Computed values

Within DFT (r2SCAN), an isolated Sb impurity in triclinic Ge15SbTa48 [P1, #1] is found to have a dopant solution energy of 0.22 eV, a dissolution energy per dopant atom at saturation of 0.88 eV, a solute misfit volume ΔV of 7.4 Å3 and a solute-vacancy binding energy of 0.75 eV.